Calculated properties

Task: estimate the r²SCAN result for the (010) surface of Ga3AlBAs5 (space group Cm) (3.9 Å film).
Answer: surface energy per unit area 0.56 J m-2

Q: What does PBEsol give for SrPdP (11-20) (space group P63/mmc) (4.1 Å film)?
A: The surface energy per unit area is 1.13 J m-2.

Task: estimate the PBEsol result for Sc4IrCo2 (10-11) (space group R-3m) (11.2 Å film).
Answer: surface energy per unit area 1.71 J m-2

Q: What does HSE06 give for LuPb2 (0 0 1) (space group I4/mmm) (11.0 Å film) (remark: doubtful: it includes the strain energy of another functional's geometry)?
A: The surface energy per unit area is 0.42 J m-2.

Q: What does BEEF-vdW give for YTi2Co2 (1 0 0) (space group I4/mmm) (8.2 Å film) (remark: doubtful: it includes the strain energy of another functional's geometry)?
A: The surface energy per unit area is 1.89 J m-2.

Task: estimate the HSE06 result for Mg2SeTe (11-20) (space group P3m1) (6.6 Å film).
Answer: surface energy per unit area 0.37 J m-2

Task: estimate the HSEsol result for MnGaB (1 1 0) (space group Cmmm) (11.1 Å film) (remark: doubtful: it includes the strain energy of another functional's geometry).
Answer: surface energy per unit area 0.57 J m-2

Task: estimate the PET-OMat-S (machine-learned potential) result for V4Fe5Ga (1 1 0) (space group P4/mmm) (6.0 Å film).
Answer: surface energy per unit area 2.26 J m-2

Task: estimate the PET-OMat-S (machine-learned potential) result for the (010) surface of PtNi2 (space group Cmcm) (11.0 Å film).
Answer: surface energy per unit area 2.03 J m-2

Q: What does r2SCAN+rVV10 give for the (010) surface of Ca2CoTeO6 (space group P21/c) (8.4 Å film)?
A: The surface energy per unit area is 1.43 J m-2.

Q: What does LDA give for the (11-20) surface of Al2B2P3Sb (space group R3m) (5.5 Å film) (remark: doubtful: it includes the strain energy of another functional's geometry)?
A: The surface energy per unit area is 1.15 J m-2.

Task: estimate the HSE06 result for Rh3Ga (1 0 0) (space group Pmmn) (6.6 Å film) (remark: doubtful: it includes the strain energy of another functional's geometry).
Answer: surface energy per unit area 1.75 J m-2

Q: What does r²SCAN give for CaCu2GeS4 (1 0 0) (space group I-42m) (11.6 Å film)?
A: The surface energy per unit area is 0.70 J m-2.

Q: What does r2SCAN+rVV10 give for SrCuMnTe3 (0 1 0) (space group P21/m) (6.2 Å film) (remark: doubtful: it includes the strain energy of another functional's geometry)?
A: The surface energy per unit area is 0.57 J m-2.

Q: What does PBEsol give for Ta3AsP2 (11-20) (space group P-6m2) (8.3 Å film)?
A: The surface energy per unit area is 2.66 J m-2.

Task: estimate the r²SCAN result for the (11-20) surface of GeSi5C2 (space group P3m1) (8.4 Å film).
Answer: surface energy per unit area 0.60 J m-2

Q: What does SevenNet-0 (machine-learned potential) give for the (11-20) surface of Ag5Cu (space group P-3m1) (8.5 Å film)?
A: The surface energy per unit area is 0.89 J m-2.

Task: estimate the PET-MAD-S 1.6 (machine-learned potential) result for the (11-20) surface of YHfP2 (space group R-3m) (5.7 Å film).
Answer: surface energy per unit area 1.65 J m-2

Task: estimate the HSE06 result for RhPd5 (0 1 0) (space group Cmmm) (5.8 Å film) (remark: doubtful: it includes the strain energy of another functional's geometry).
Answer: surface energy per unit area 1.44 J m-2

Task: estimate the r²SCAN result for the (101) surface of PtTe (space group P42/mmc) (13.6 Å film).
Answer: surface energy per unit area 0.57 J m-2

Task: estimate the HSE06 result for Ti3Ru2 (1 0 1) (space group P4/mmm) (11.9 Å film) (remark: doubtful: it includes the strain energy of another functional's geometry).
Answer: surface energy per unit area 2.89 J m-2

Q: What does r²SCAN give for the (10-10) surface of MgScNi (space group P-62m) (6.1 Å film)?
A: The surface energy per unit area is 1.35 J m-2.

Q: What does LDA give for La5Se4S (1 1 0) (space group I4/mmm) (6.0 Å film) (remark: doubtful: it includes the strain energy of another functional's geometry)?
A: The surface energy per unit area is 0.65 J m-2.

Task: estimate the HISS result for double perovskite LiLa2NbO6 (0 1 0) (5.8 Å film) (remark: doubtful: it includes the strain energy of another functional's geometry).
Answer: surface energy per unit area 1.09 J m-2